DFT results

Within r2SCAN with HSE06 band edges, W incorporated on the Zn sublattice in zinc blende ZnS (remark: spin-orbit coupling matters here, and is left out; less sure for a partly filled d or f shell; the host's gap may be too narrow) is found to have a transition level ε(1+/2+) measured from the VBM of 1.59 eV, a transition level ε(1+/2+) measured down from the CBM of 1.79 eV, a transition level ε(0/1+) measured from the VBM of 2.35 eV and a transition level ε(0/1+) measured down from the CBM of 1.03 eV. Within DD-r2SCAN, Pt on Zr's site in monoclinic ZrO2 [P21/c] (net spin 1 μB at charge -1 and 0 μB at charge -2, in a metastable form at charge -1) (remark: one charge is never the lowest (negative U)) is found to have a transition level ε(2-/1-) measured from the VBM of 2.67 eV and a transition level ε(2-/1-) measured down from the CBM of 3.34 eV. Interstitial Mo in zinc-blende GaAs [F-43m] (net spin 2 μB at charge +2 and 1 μB at charge +1) was studied in HSE06, where its transition level ε(1+/2+) measured from the VBM equals 0.37 eV and its transition level ε(1+/2+) measured down from the CBM equals 0.98 eV. Bi incorporated on the Mo sublattice in rhombohedral molybdenum(IV) sulfide was studied in r2SCAN+rVV10 with HSE06 band edges (remark: spin-orbit coupling matters here, and is left out; this method missed its lab check), where its transition level ε(1-/0) measured from the VBM equals 0.32 eV and its transition level ε(1-/0) measured down from the CBM equals 1.11 eV. F incorporated on the P sublattice in Al1 In1 P2 [P4̄m2] was studied in DD-RSH-CAM (remark: a charge may not be stable), where its transition level ε(2-/0) measured from the VBM equals 2.21 eV and its transition level ε(2-/0) measured down from the CBM equals 0.17 eV. Cd on In's site in zinc-blende InSb [F-43m] was studied in DD-RSH-CAM + a hydrogenic model with r2SCAN's band mass (remark: an unsure finite-size correction; spin-orbit coupling matters here, and is left out; this method missed its lab check), where its transition level ε(1-/0) measured from the VBM equals 0.02 eV and its transition level ε(1-/0) measured down from the CBM equals 0.42 eV. In the lab, InSb (zincblende, F-43m) shows a defect level above the valence band of 9.86 meV, or 0.00986 eV (for Cd, acceptor). An O vacancy in cubic scandium(III) oxide (total magnetization (μB): 0 for q = +2, 1 for q = +1) was studied in r²SCAN (remark: this method missed its lab check), where its transition level ε(1+/2+) measured from the VBM equals 2.65 eV and its transition level ε(1+/2+) measured down from the CBM equals 1.78 eV. Te incorporated on the As sublattice in luzonite Ga₃AlAs₄ (chemically ordered alloy) was studied in HSE06 + a hydrogenic model with r2SCAN's band mass (remark: this method missed its lab check), where its transition level ε(0/1+) measured from the VBM equals 1.67 eV and its transition level ε(0/1+) measured down from the CBM equals 0.00 eV.